Calculated properties

Hacac* → acac* + H* on the Cu(111) surface, Hacac: acetylacetone (enol), acac: acetylacetonate
functional: harmonic transition-state theory on r2SCAN+rVV10//rev-vdW-DF2
remark: the same calculation in rev-vdW-DF2 missed its lab check on barriers
log10(k_f/s⁻¹) at 200 °C: 4.9
log10(k_f/s⁻¹) at 300 °C: 6.3
log10(k_f/s⁻¹) at 400 °C: 7.2
log10 of the reverse reaction rate per site in s⁻¹ at unit coverages and 300 °C: 3.6
log10 of the fraction of gas-phase collisions with the surface that lead to reaction at 300 °C: -3.4

amorphous Al2O3 surface with F at an areal density of 7.2 atoms/nm², surface Al atom (bonded to F and 4 O, and to Cl of the adsorbate; 1.8 Å below the adsorbate-free surface's top heavy atom) beside intact adsorbed HCl, coverage 0.90 per nm²
functional: HSE06 ΔSCF on r2SCAN+rVV10 geometries
remark: its lab check passed, but had no case like this; one small patch, and a learned potential made the glass; the surface is metastable, as it has a lower form; a bond of the surface opens
aluminum 2p3/2 core-electron binding energy shift (ΔCEBE) from the same level in the substrate: 0.74 eV

SiOCH, modeled as methylated amorphous SiO2 with 2.8 Si-CH3 and 1.4 OH per nm², hexafluoroacetylacetone (enol) adsorbed, 1.45 nm² cell
functional: HSE06-D3(BJ)//r2SCAN+rVV10
remark: not checked against measurements; one patch of a glass that a learned potential made; the slab may have a lower form
molecular adsorption energy (negative if bound): -0.78 eV

amorphous In2O3, O atom (bonded to 3 In; 2.99 Å from the defect) at interstitial H (charge -1; as a hydroxyl; nearest metals In at 2.6 Å, In at 2.7 Å, In at 2.7 Å, In at 3.2 Å and In at 3.2 Å)
functional: DFT (r2SCAN)
remark: not checked against measurements; a learned potential made the glass; it may ionize in a larger cell; metals trap two of the electrons, and in HSE06 such forms are almost never as stable as charge +1; includes a lasting rearrangement of the glass; without the cell's charged background, about 0.2 eV higher per unit of positive charge; with the core hole its sign may differ
O 1s XPS binding energy shift (initial-state approximation) referenced to the mean of all O sites in the defect-free film: 0.19 eV
initial-state O 1s core-level shift (CLS) from the same atom's binding energy in the pristine structure: 0.29 eV

SiH3Cl adsorbed on Si-terminated tetragonal MoSi2(112) precovered with 16.9 Si per nm², 1.24 nm² cell
functional: RPBE//rev-vdW-DF2
remark: the same calculation in rev-vdW-DF2 missed its lab check on clean surfaces; the surface itself rearranges; the layer rearranges into a lower form than its reference; the layer has a lower arrangement that the search missed
adsorbate binding energy (negative = attractive): 0.20 eV
weakening of adsorption relative to the clean surface (positive if weaker): 0.06 eV

amorphous Ga-Zn oxide (Ga:Zn = 1:1), Ga atom (bonded to 4 O at 1.80 to 1.86 Å) (the higher in coupling of 2 such), defect-free, quenched sample 1
functional: HSE06 on r2SCAN geometries
remark: such values missed their lab check; a learned potential made the glass; the sign means little, as η is near 1
⁷¹Ga quadrupole coupling C_Q (eQV_zz/h): 14.4 MHz

free-standing fluorite (Fm-3m) CeO2(110) slab with 3 cation layers, bare
functional: HSE06 on r2SCAN+rVV10 geometries
remark: not checked against measurements; the k-mesh can miss a band edge
ionisation energy I (mean of top and bottom faces): 5.29 eV
E_vac − E_CBM averaged over both faces: 2.46 eV
calculated energy gap (counting any surface states): 2.8 eV

gaseous Si(SiH3)Cl, name: chloro(silyl)silicon
functional: B2GP-PLYP-D3(BJ)//ωB97X-D3(BJ)
ionization energy without geometry relaxation: 8.47 eV
adiabatic ionization potential: 8.04 eV

gaseous WBr6, name: tungsten hexabromide
functional: ωB97X-D3(BJ)
central atom–ligand distance d(W–Br): 2.429 angstrom
minimum Br-W-Br angle: 90 degrees
widest angle at tungsten between two W–Br bonds: 180 degrees

beta-N4Si3 (P6_3/m, hexagonal), Os_Si, in its lowest form at each charge
functional: hybrid DFT (HSE06)
remark: not checked against measurements
(0/−1) charge transition level above the VBM: 3.44 eV
dε(0/-1)/dP, referenced to the VBM: 6 meV/GPa
pressure coefficient of the (0/-1) transition level relative to the conduction band, as depth below the CBM: 8 meV/GPa

gas-phase reaction Ta(SiCl3)Cl4 → TaCl4 + SiCl3
functional: CCSD(T)//PBE0-D3(BJ)
remark: not checked against measurements
bond dissociation enthalpy at 298 K: 192.3 kJ/mol

CH3N(CH3)CH2CHN(CH)CH3(a) → CH3N(CH3)CH2CHN(C)CH3(a) + H(a) on CoAl(110)-Al/Co
functional: rev-vdW-DF2
C–H distance in the transition state, breaking bond: 1.40 angstrom
magnitude of the imaginary frequency at the transition state in the rigid-slab approximation: 294 cm-1
q_Bader(ads) at the TS: -0.88 e
ZPE difference between transition state and initial state: -0.16 eV

H at the (11-22)[1-100] symmetric tilt grain boundary of hcp Ru, one solute atom per 0.95 nm²
functional: RPBE
remark: only its sign in r2SCAN was checked against measurements
solute-induced change in the work of separation per solute atom in the Rice-Wang model, lowest-energy site on either fracture surface (negative = embrittling): -0.84 eV

HfSi2 (Cmcm, orthorhombic), Hf_i
functional: DFT (PBEsol)
remark: the same calculation in r2SCAN missed its lab check on diffusion in compounds; its lowest form is Hf on Si's site plus Si interstitial; a lower path may exist
energy of the saddle point for b-axis diffusion above the unreconstructed defect configuration: 4.13 eV
E_m along c: 1.12 eV
activation energy for diffusion along c (formation + migration), stoichiometric crystal at 300 °C: 7.32 eV
E_m (∥ c) from the lowest metastable minimum on the path: 0.59 eV
E_sp − E_unrec (∥ c), saddle point minus unreconstructed defect: 1.08 eV

a single Bi adatom on graphene, unreacted with the surface
functional: r2SCAN+rVV10
remark: this method missed its lab check
E_bind vs. free atom (> 0 if bound): 0.18 eV

the gas-phase dissociative ionization e⁻ + GaH2Cl → GaHCl + H⁺ + 2 e⁻
functional: B2GP-PLYP-D3(BJ)//ωB97X-D3(BJ)
remark: not checked against measurements
thermodynamic energy threshold E_thr at 0 K: 16.83 eV

a-InGaO (In:Ga = 1:1), In atom (with a share of the trapped electrons; neighbours O at 2.07, 2.13, 2.20 and 2.22 Å; nearest metal Ga at 2.99 Å; 1.97 Å from the defect) at an O vacancy (charge 0; the missing O was bonded to 3 In; nearest metals In at 1.8 Å, In at 2.0 Å, In at 2.0 Å, Ga at 3.2 Å and In at 3.6 Å)
functional: LAK on r2SCAN geometries
remark: such values missed their lab check, which had only other elements; a learned potential made the glass
quadrupole coupling constant C_Q of ¹¹⁵In: -210 MHz
asymmetry parameter η of the electric field gradient tensor: 0.29

amorphous HfO2 with 6.7 OH/nm², bis(cyclopentadienyl)dimethylhafnium adsorbed on a full inhibitor layer of (dimethylamino)trimethylsilane (bound by SiMe3(NMe2) + H* → SiC3H9* + C2H7N; 2.5 per nm²), 1.19 nm² cell
functional: rev-vdW-DF2//r2SCAN+rVV10
remark: not checked against measurements; one patch of a glass that a learned potential made
molecular adsorption energy (negative if bound): -0.65 eV

tetragonal HfO2:Ti (P42/nmc, Ti at 12.5% of cations), clamped to the polar phase's (001) plane at +2% biaxial strain, in its own lowest orientation, one quasi-random Hf28Ti4O64 cell
functional: DFT (PBEsol)
remark: the same calculation in r2SCAN+rVV10 missed its lab check; the tetragonal cell is distorted, and is tetragonal only on average
mean strain-clamped static permittivity, electronic plus ionic: 31.8
static relative permittivity perpendicular to the film plane, strain held fixed, 4-fold axis lying in the plane: 33.5
lowest principal static dielectric constant at constant strain: 18.8
intermediate principal value of the clamped static dielectric tensor: 33.4
ε_max^S (static, largest principal value): 43.1

Al3Lu (Pm-3m), Lu vacancy
functional: r2SCAN + dilute-defect thermodynamics with r2SCAN vibrations
remark: this method missed its lab check on diffusion in compounds
log10 of the equilibrium defect site fraction (per lattice site) at 400 °C, on-stoichiometry: -10.1
log10 of the equilibrium defect site fraction (per lattice site) at 400 °C, 0.2 at.% Al excess: -3.0
log10 of the equilibrium defect site fraction (per lattice site) at 400 °C, 0.2 at.% Lu excess: -19.1

thiophene adsorbed on bare Co(0001), coverage 1.19 per nm², reacted: its S on 2 Co, 1 of its C on 3 Co, 3 of its C on 1 Co, rearranged, and in the adsorbate 1 S-C bond opened
functional: rev-vdW-DF2
remark: the same calculation in r2SCAN+rVV10 missed its lab check; other products may be lower
ΔE_ads, reactive, from the gas phase (exothermic < 0): -2.58 eV

Ge-doped t-ZrO2 (P42/nmc) at 12.5% of cation sites, with dopants filling successive neighbouring cation planes perpendicular to the polar-phase b axis, stress-free, Zr28Ge4O64 cell
functional: r2SCAN+rVV10
remark: this method missed its lab check
mean strain-clamped static permittivity, electronic plus ionic: 29.9
lowest principal static dielectric constant at constant strain: 21.7
intermediate principal value of the clamped static dielectric tensor: 33.0
ε_max^S (static, largest principal value): 34.9

SiGe (F-43m) with Sn on 3.12% of the Si sites (7.3×10²⁰ cm⁻³), ordered alloy, periodic array of neutral dopants, at the undoped r2SCAN lattice, no spin-orbit coupling
functional: DFT (r2SCAN)
remark: not checked against measurements
free-carrier-to-dopant ratio n_free/N_dop (carriers in host bands): 0.00

amorphous phase of In-Ga-Zn-O with 4:2:3 cation stoichiometry, O atom (bonded to 3 In and 1 Zn; 3.91 Å from the defect) at interstitial H (charge -1; as a hydroxyl; nearest metals In at 2.6 Å, In at 2.7 Å, In at 2.8 Å, In at 2.8 Å and Zn at 3.1 Å)
functional: LAK on r2SCAN geometries
remark: such values missed their lab check; a learned potential made the glass; it may ionize in a larger cell; metals trap two of the electrons, and in HSE06 such forms are almost never as stable as charge +1; includes a lasting rearrangement of the glass; the sign means little, as η is near 1
¹⁷O QCC (C_Q): 2.24 MHz

Cu4RbSe3 (P4/mmm, tetragonal), r2SCAN structure
functional: LAK + Boltzmann transport with a constant relaxation time
remark: the same calculation in r2SCAN missed its lab check on Hall coefficients for a constant mean free path; so anisotropic that a polycrystal's value can lie far from the mean
low-field ordinary Hall constant at 295 K for a field applied along the a direction (positive if hole-like): 11.6 ×10⁻¹⁰ m³/C
ordinary Hall coefficient R_0 in the low-field limit (T = 295 K, H ∥ c, negative for electrons): 3.70 ×10⁻¹⁰ m³/C
ordinary R_H at 295 K (low-field limit, directional average, negative if electron-like): 8.99 ×10⁻¹⁰ m³/C

Gd-substituted wurtzite Al0.83Sc0.17N (4.17% cation-site substitution), stress-free, one quasi-random Al38Sc8Gd2N48 cell, uniform polarization reversal through the layered hexagonal structure
functional: DFT (PBEsol)
remark: the same calculation in r2SCAN+rVV10 missed its lab check; real films switch at far lower fields
intrinsic E_c from the steepest slope of the path (forward): 18.0 MV/cm
intrinsic E_c from the steepest slope of the path (backward): 18.0 MV/cm

gas-phase dissociation MnOBr2⁺ (rearranged) → MnOBr⁺ (rearranged) + Br
functional: ωB97M-V//ωB97X-D3(BJ)
remark: not checked against measurements
dissociation energy D_0: 1.81 eV

fluorine at the coincidence-lattice interface of iridium (111) with the titanium-terminated (111) face of TiN, one solute atom per 1.02 nm², matched at 16:13 surface cells, rotated by 13.9°, TiN strained by 0.8% and 0.8%
functional: RPBE
remark: not checked against measurements; an idealized interface, with no sites tried inside the TiN
min E_seg vs. substitutional solute in bulk Ir (E_seg < 0: segregation favored): -2.64 eV

aqueous conversion of [CeCl(H2O)7]²⁺ (dodecahedral, doublet) to [CeCl(H2O)6]²⁺ (capped trigonal prismatic, doublet), balanced by liquid water
functional: ωB97M-V/SMD//B3LYP-D4 with no outer waters
remark: not checked against measurements
ΔG⦵ at 25 °C: 10.6 kJ/mol

polar orthorhombic (Pca21) Hf0.5Zr0.5O2 with Mg on 3.12% of the cation sites and compensating vacancies on 1.56% of the O sites, clamped to the polar phase's (111) plane at 0% biaxial strain, in its own lowest orientation, one quasi-random Zr16Hf15MgO63 cell
functional: DFT-LDA
remark: not checked against measurements
smallest pseudocubic lattice constant: 5.004 angstrom
b_pc (a_pc ≤ b_pc ≤ c_pc): 5.023 angstrom
longest edge of the pseudocubic cell: 5.189 angstrom

oxygen–rubidium neutral-atom pair in isolation, lowest electronic state found, head-on collision, by centre-of-mass energy
functional: scalar-relativistic ωB97M-V
remark: not checked against measurements
minimum internuclear distance at a collision energy of 1000 eV: 0.4241 angstrom
minimum internuclear distance at a collision energy of 3000 eV: 0.2747 angstrom

C replacing O in the Mo(110) / a-SiO2 / Mo(110) stack with 1.8 O atoms per nm² in excess, 1.4 Å from the electrode's outer plane at interface 1, at a site bonded to 2 Mo + 1 Si, 8.9×10¹³ per cm²
functional: LAK
remark: one site in one model; includes a wider rearrangement of the stack; not checked against measurements
E^f(E_F = E_F,electrode) with atomic chemical potentials μ from graphite and molecular O2: 3.70 eV